DFT results

According to r2SCAN+rVV10 with HSE06 band edges, C2/c BiO2(11-1) on I4/mmm CaO2(001) has a valence offset (film less substrate) of -1.11 eV and a conduction offset (film less substrate) of -3.91 eV.

According to r2SCAN+rVV10 with HSE06 band edges, trigonal Ge2Sb2Te5 (0001)/monoclinic AlNbO4 (001) has a valence offset (film less substrate) of 3.78 eV and a conduction offset (film less substrate) of -1.01 eV.

At the r2SCAN with HSE06 band edges level, the SiGe (001)–Ti interface shows an electron barrier of 0.393 eV and a hole barrier of 0.641 eV.

At the r2SCAN+rVV10 level, Zn (0001) bonded to Al-ended V2AlC (0001) (211 MAX type) shows a work of separation of 1.56 J/m², a work of adhesion (at most twice the metal's surface energy) of 1.15 J/m², a contact angle of 0 degrees and a spacing of 2.46 Å.

At the HSE06 + SOC level, the In0.125Al0.75Ga0.125As/GaAsP (18.75% P) interface, (001) orientation, at the in-plane lattice constant of GaAs shows an electron barrier from the first layer into the second of -0.108 eV, a hole barrier from the first layer into the second of -0.300 eV, a computed first layer's gap of 1.87 eV and a computed second layer's gap of 1.46 eV.

According to r2SCAN+rVV10 with HSE06 band edges, P4/nmm LiOH(001) on I4/mmm Sr4P2O(001) has a valence offset (film less substrate) of -3.76 eV and a conduction offset (film less substrate) of 0.524 eV.

At the r2SCAN+rVV10 level, the MoTeSe/Mo0.5W0.5Se2 vdW heterojunction shows a binding energy of 17.4 meV/Å², a spacing of 3.52 Å and an interface dipole of 0.0351 eV.

According to r2SCAN+rVV10, P42/mnm IrO2(101) on P42/n Ag4SiO4(110) has a shortest distance across of 2.10 Å and an interface dipole of 1.23 eV.

According to r2SCAN+rVV10 with HSE06 band edges, Fm-3m BaO(100) on P63/mmc MoSe2(0001) has a valence offset (film less substrate) of 0.232 eV and a conduction offset (film less substrate) of 2.06 eV.

According to r2SCAN+rVV10, hexagonal Ti3Al (0001) on a cubic MgAl2O4 (111) substrate has a shortest distance across of 2.01 Å and an interface dipole of 4.09 eV.

At the r2SCAN+rVV10 with HSE06 band edges level, the hexagonal NbN (10-10)/cubic CaO (100) interface, fit 2 (remark: this method failed a lab check: a barrier's change between two metals on one substrate) shows an electron barrier of 4.51 eV and a hole barrier of 0.806 eV.

According to r2SCAN+rVV10 with HSE06 band edges, tetragonal MgGeP2 (110)/cubic SnTe (110) has a valence offset (film less substrate) of -1.02 eV and a conduction offset (film less substrate) of 0.811 eV.

At the r2SCAN level, a film of SiO2 on 4H-SiC (remark: a learned potential made the glass) shows an insulator density of 2.31 g/cm³ and an insulator's optical permittivity of 2.18.

According to r2SCAN+rVV10, CuPd (110) bonded to SrF2 (111) (fluorite type) (remark: this method failed a lab check: a work of adhesion's change between two substrates) has a work of separation of 0.570 J/m², a work of adhesion (at most twice the metal's surface energy) of 0.574 J/m² and a contact angle of 135 degrees.

According to r2SCAN, a (10-12)-oriented surface of hexagonal Mn5Ge3 (#193) has a work function of 4.33 eV.

At the r2SCAN+rVV10 level, cubic Ta (110) on a tetragonal CsAgO (101) substrate shows a shortest distance across of 2.04 Å and an interface dipole of 3.75 eV.

According to r2SCAN+rVV10, orthorhombic RuAs2 (010) on a tetragonal CuInS2 (101) substrate, fit 2 has a work of separation of 1.05 J/m², a shortest distance across of 2.23 Å and an interface dipole of -0.243 eV.

According to r2SCAN+rVV10, tetragonal FePt (101) on a tetragonal FeF2 (101) substrate (remark: this method failed a lab check: work of separation) has a work of separation of 1.51 J/m².

According to r2SCAN+rVV10, Fm-3m Pd(111) on P42/mnm GeO2(100) (remark: this method failed a lab check: work of separation) has a work of separation of 0.803 J/m².

According to r2SCAN+rVV10, P63/mmc Ti2AlN(0001) on P63/mmc MoS2(0001) has a shortest distance across of 2.38 Å and an interface dipole of -0.145 eV.

According to r2SCAN+rVV10, orthorhombic CuSe2 (010) on a tetragonal SnO2 (101) substrate (remark: this method failed a lab check: work of separation) has a work of separation of 0.491 J/m².

According to r2SCAN+rVV10 with HSE06 band edges, rhombohedral RbDyS2 (11-20)/trigonal La2O3 (0001), fit 4 (remark: 4f levels left out) has a valence offset (film less substrate) of 1.38 eV and a conduction offset (film less substrate) of -0.752 eV.

At the r2SCAN+rVV10 level, Ga (010) bonded to Ta2O5 (100) (B-type pentoxide type) shows a spacing of 1.81 Å.

At the r2SCAN+rVV10 level, P21/m HfSe3(101) on C2/c LaNbO4(010) shows a work of separation of 0.472 J/m², a shortest distance across of 2.27 Å and an interface dipole of 0.943 eV.